Calculated properties

At the PBEsol level, the (110) surface of WGeSi (I4mm) (4.6 Å film) shows a surface energy of 2.15 J/m2.
At the r2SCAN+SOC level, a 2H-InAs(10-10) slab (7.5 Å slab) (remark: doubtful: it includes the strain energy of another functional's geometry) shows a surface energy of 0.48 J/m2. As measured, InAs (F-43m) has a surface energy of 0.43 J/m² (single crystal, (110) face, indentation).
At the r2SCAN level, a PtPdSi₂(010) slab (Pmc2₁) (6.0 Å slab) (remark: doubtful: it includes the strain energy of another functional's geometry) shows a surface energy of 2.04 J/m2.
According to PBEsol, a Li₅Mg(10-10) slab (P-62m) (18.3 Å slab) has a surface energy of 0.55 J/m2.
At the rigid-ion Morse (force field) level, a ScZnAlO₄(11-20) slab (R3m) (6.4 Å slab) shows a surface energy of 1.66 J/m2.
According to PBEsol, a ZrGeO₄(100) slab (I-4m2) (3.9 Å slab) (remark: doubtful: it includes the strain energy of another functional's geometry) has a surface energy of 0.77 J/m2.
At the PBEsol level, a SiO₂(110) slab (I-4) (18.8 Å slab) (remark: doubtful: it includes the strain energy of another functional's geometry) shows a surface energy of 1.70 J/m2. Measurements on SiO2 (amorphous) find a mean surface energy of 0.27 J/m² (surface enthalpy).
At the PET-OMat-S (machine-learned potential) level, the (001) surface of Fe2CoNi (Cmcm) (8.1 Å film) shows a surface energy of 2.06 J/m2.
According to PBEsol, the (11-20) surface of wurtzite ZnS (P63mc) (7.6 Å film) has a surface energy of 0.47 J/m2.
At the PET-OMat-S (machine-learned potential) level, an ilmenite NiTiO₃(0001) slab (13.8 Å slab) shows a surface energy of 1.76 J/m2.
According to r2SCAN+rVV10, a TaVO₅(010) slab (P2₁/m) (3.7 Å slab) (remark: doubtful: it includes the strain energy of another functional's geometry) has a surface energy of 0.73 J/m2.
At the PBE level, an AlTaO₄(110) slab (I4₁md) (4.6 Å slab) shows a surface energy of 0.94 J/m2.
According to PBEsol, the (111) surface of Al3Ag (Pm-3m) (11.6 Å film) has a surface energy of 0.77 J/m2.
At the SevenNet-0+D3(BJ) (machine-learned potential) level, an In₂GaAlO₆(11-20) slab (R-3) (7.9 Å slab) shows a surface energy of 1.09 J/m2.
At the MEAM (force field) level, a Cu3Au-type Pt₃Ni(111) slab (6.7 Å slab) (remark: not the ground state) shows a surface energy of 1.68 J/m2.
According to SCAN, an α-Mg₃Bi₂(11-20) slab (4.7 Å slab) (remark: doubtful: it includes the strain energy of another functional's geometry) has a surface energy of 0.45 J/m2.
At the LDA level, a GaSe(10-10) slab (P6₃/mmc) (6.5 Å slab) (remark: doubtful: it includes the strain energy of another functional's geometry) shows a surface energy of 0.49 J/m2.
According to r2SCAN, an InAlPSb(11-20) slab (R3m) (8.6 Å slab) has a surface energy of 0.63 J/m2.
According to PET-OMAD-S (machine-learned potential), the (001) surface of alpha-MoSi2 (I4/mmm) (15.7 Å film) has a surface energy of 2.38 J/m2.
At the PBEsol level, the (110) surface of BN (F-43m) (7.7 Å film) (remark: doubtful: it includes the strain energy of another functional's geometry) shows a surface energy of 3.12 J/m2.
At the PET-OMAD-S (machine-learned potential) level, an In₂AlP₃(010) slab (Imm2) (18.2 Å slab) shows a surface energy of 0.73 J/m2.
According to PBEsol, the (110) surface of RuIrSi2 (P4/mmm) (19.0 Å film) has a surface energy of 0.84 J/m2.
According to PBE, a half-Heusler ScNiSb(110) slab (10.7 Å slab) (remark: doubtful: it includes the strain energy of another functional's geometry) has a surface energy of 1.36 J/m2.
At the PBE level, a TaMoGe₂Si₂(100) slab (C2/m) (12.2 Å slab) (remark: doubtful: it includes the strain energy of another functional's geometry) shows a surface energy of 1.70 J/m2.